First-principles data

Calculations on the recoil ejection of CuN from the surface of copper (111) (clean starting surface, added nitrogen coverage 6.1 nm⁻²) (kick along the outward normal to the group CuN as a whole with ligands that it shared with its neighbours, which has 5 Cu-Cu, 1 Cu-N and 3 N-Cu bonds to the surface and whose Cu is outermost, 0.66 nm² cell at 0 K, one trajectory after a recoil of 8.445 eV, the departing fragment being the kicked atoms with any ligands that hung on them, less any that have broken away) with r²SCAN molecular dynamics yield a kinetic energy associated with the fragment's normal velocity at 12.96 fs of 7.13 eV, a kinetic energy associated with the fragment's normal velocity at 25.81 fs of 4.82 eV, a kinetic energy associated with the fragment's normal velocity at 40.36 fs of 2.75 eV, a kinetic energy associated with the fragment's normal velocity at 65.44 fs of 1.23 eV, a kinetic energy associated with the fragment's normal velocity at 96.31 fs of 0.81 eV and a kinetic energy associated with the fragment's normal velocity at 135.61 fs of 0.59 eV.
With DD-PBE0 on HSE06 geometries, we obtain for a Be–Ge defect pair (Be_Si–Ge_Si) in 4H-silicon carbide in P6_3mc (4H polytype, charge -1, spin 1/2, on the hexagonal site of Si and the hexagonal site of Si, about C1 symmetry, nucleus: Ge with 4 C at 1.94 to 1.98 Å, part of the defect, 4.84 Å from the atom with the most spin) (remark: the isotropic part lacks core polarization) an isotropic ⁷³Ge hyperfine constant of 2.56 MHz and an anisotropic ⁷³Ge hyperfine coupling constant b (A∥ = a + 2b) of -1.54 MHz.
With DFT (r2SCAN), we obtain for Nb at the (21-31) twin boundary in hcp Ru (substituting on the most open Ru site, one solute atom per 0.93 nm²) (remark: this method missed its lab check) an E_seg relative to a substitutional site in bulk Ru (negative if bound) of -0.71 eV.
With hybrid DFT (HSE06), we obtain for an interstitial H atom near the interface of a Si2N2O layer on Si(001) (5.6 Å into the Si from interface 1, bonded to 2 Si at charge +1, bonded to 1 Si at charge -1) (remark: one site in one model; a metastable level; its depth differs with its charge; this method missed its lab check) a 0/-1 CTL with respect to the VBM of Si of 0.67 eV, a (0/-1) charge transition level below the CBM of Si of 0.45 eV, a thermodynamic charge-state transition energy (0/-1) measured from the valence band top of amorphous Si2N2O of 2.16 eV and a (0/-1) charge transition level below the CBM of amorphous Si2N2O of 2.85 eV.
With DFT (r2SCAN), we obtain for a Zn atom (bonded to 4 O; 3.33 Å from the defect) at an O vacancy holding one H (charge -1; as H on metal; the missing O was bonded to 3 In and 1 Ga; nearest metals In at 2.0 Å, Ga at 2.1 Å, In at 2.2 Å, In at 2.2 Å and Zn at 3.3 Å) in In-Ga-Zn oxide (amorphous, 3:1:2 metal atomic ratio) (remark: such values missed their lab check; a learned potential made the glass; it may ionize in a larger cell; metals trap two of the electrons, and in HSE06 such forms are almost never as stable as charge +1) a ⁶⁷Zn quadrupolar coupling constant C_Q of 15.4 MHz and an asymmetry ηQ of the quadrupole coupling tensor of 0.33.
Calculations on the reaction GeH3CH3(g) → GeH2CH3* + H* (dissociative adsorption) at neighbouring atoms of two dimers in one row (bare Si and bare Si) on 2×1-reconstructed clean Si(001) (in-plane supercell area 2.36 nm²) with transition-state theory on r²SCAN+rVV10 (remark: this method missed its lab check on barriers) yield a log k (base 10, s⁻¹) referenced to the adsorbed state, T = 800 °C of 10.5.
With hybrid DFT (HSE06), we obtain for interstitial H in non-crystalline SnO2 (S3 (156-atom structural model)) (remark: a learned potential made the glass; the activation energy is too high, to judge by measurements on In-Ga-Zn oxides) a macroscopic migration barrier, highest saddle on the easiest long-range path minus deepest-site energy, q = +1 of 1.20 eV.
Calculations on the reaction AlH(CH3)2* + RuCl4* → AlH(CH3)2Cl* + RuCl3* on Al/Ru-terminated RuAl(110) with rev-vdW-DF2 (remark: this method puts whole depositions too far uphill) yield a reaction energy E_rxn, non-interacting separate adsorbates of 0.82 eV.
With DFT (r2SCAN), we obtain for an O atom (bonded to 2 In and 1 Ga; 3.80 Å from the defect) at an O vacancy with one H 3.9 Å away (charge -1; as H on metal; the missing O was bonded to 1 In, 2 Ga and 1 Zn; the metals nearest to the vacant site are Ga at 1.8 Å, In at 2.0 Å, In at 2.2 Å, Zn at 2.5 Å and In at 3.2 Å) in amorphous In-Ga-Zn oxide (In:Ga:Zn = 1:2:1) (remark: not checked against measurements; a learned potential made the glass; the structure isn't a minimum in HSE06; metals trap two of the electrons, and in HSE06 such forms are almost never as stable as charge +1; without the cell's charged background, about 0.2 eV higher per unit of positive charge; with the core hole its sign may differ) an initial-state O 1s core-level shift (CLS) from the mean O binding energy in the defect-free film of -0.34 eV and an initial-state O 1s core-level shift (CLS) from the same atom's binding energy in the pristine structure of -0.05 eV.
With DFT (r2SCAN), we obtain for substitutional Cr on the Zr site (Cr_Zr) in monoclinic zirconia in P2_1/c (charge +2, atom: O with 1 Cr at 1.74 Å and 3 Zr at 2.39 to 2.86 Å, 1.7 Å from the defect) (remark: metastable, as the same atoms form a lower defect; the ground state's spin is unsure) a ground-state partial charge on oxygen from Bader analysis of -0.99 e and a change in O Bader charge relative to the perfect crystal of 0.37 e.
With PBEsol ΔSCF on r²SCAN+rVV10 geometries, we obtain for a C atom (in C6H14N; bonded to 3 H and C; one of 4 alike) of the adsorbed product of the step SiH3(NiPr2) → SiH3* + NiPr2* on clean Al(111) (coverage 0.91 × 10¹⁴ cm⁻²) (remark: not checked against measurements; the product may have lower forms) a work-function-corrected C 1s BE shift (adsorbate-free surface Φ added) relative to C bonded to 3 H and C in gas-phase SiH3(NiPr2) of -1.59 eV.
Calculations on a free-standing (101)-oriented anatase TiO2 film (I41/amd, 6 cation layers thick) (2x1 cell, bare film, Sm-doped at 2 Ti sites with 1 O vacancy, cell area 39 Å², dopants in the 2nd cation layer) with r²SCAN+rVV10 (remark: not checked against measurements) yield a solution energy (taking up bixbyite Sm2O3 and giving off rutile TiO2) of 0.654 eV per Sm and a change in vacuum-level offset upon doping (face nearer the dopants minus far face) of -0.57 eV.